Formula; System; Theory; Remark; Energy barrier relative to the most stable pre-reaction complex at the bond [eV]
BPSG dielectric containing three boron and two phosphorus atoms per 14 silicon atoms (represented by Si₂₈B₆P₄O₇₅); reaction P-O + HF → P-F + H-O of one molecule with one P-O bond, at the bond with the lowest transition state found; r2SCAN+rVV10; "barely checked against measurements; the glass is a bond-switching model; probably about 0.2 eV too low, to judge by coupled cluster on molecules; the molecule may have easier ways to react; a higher saddle may lie on the way; the H passes by way of another atom"; 1.01